Q: What does r2SCAN+U+rVV10 give for CsCo2InCl8 [R-3]?
A: The electron effective mass is 3.30 m_e.

Task: estimate the r²SCAN result for orthorhombic In3O2F5 [Pnma].
Answer: electron effective mass 0.30 m_e

Task: estimate the r2SCAN+U result for CaFe3Si2O8(OH) [Pnma].
Answer: electron effective mass 11.00 m_e

Q: What does r²SCAN give for Cu2ScAlO4 [P-3m1]?
A: The electron effective mass is 0.66 m_e.

Task: estimate the r²SCAN result for trigonal SrDyIO6 [P-31c].
Answer: electron effective mass 0.71 m_e

Q: What does r2SCAN+rVV10 give for triclinic C24H42As2Cl2Pd [P-1]?
A: The electron effective mass is 6.00 m_e.

Q: What does r2SCAN+rVV10 give for hexagonal Cs3Nb2Cl9 [P63/mmc]?
A: The electron effective mass is 32.00 m_e.

Task: estimate the r²SCAN result for monoclinic RaSeO3 [P21/m].
Answer: electron effective mass 1.70 m_e